Cp adsorbed on Mo(111) by rev-vdW-DF2 => shortest bond from adsorbate C to surface Mo 2.37 Å, longest C-C bond length within the adsorbate 1.43 Å